First-principles data

crystal; symmetry; system; theory; remark; result
copper dialuminide; I4/mcm, tetragonal; vacancy-mediated Na diffusion, on Al's site, paired with a vacancy of Al, rich limits set by the pure elements or spontaneous vacancies, ignoring other compounds; optB86b-vdW on r²SCAN geometries; "the same calculation in r2SCAN missed its lab check; an upper bound; diffusion in real samples may be far faster"; "activation energy of diffusion with equilibrium vacancies (Cu-rich) 1.54 eV; activation energy of diffusion with equilibrium vacancies (Al-rich) 1.78 eV"
iridium dioxide; P42/mnm, tetragonal; vacancy-mediated Al diffusion, on Ir's site, paired with a vacancy of Ir, rich limits set by the pure elements or spontaneous vacancies, ignoring other compounds; optB86b-vdW on r²SCAN geometries; "the same calculation in r2SCAN missed its lab check; diffusion in real samples may be far faster"; "activation energy of diffusion with equilibrium vacancies (Ir-rich) 7.60 eV; activation energy of diffusion with equilibrium vacancies (O-rich) 4.76 eV"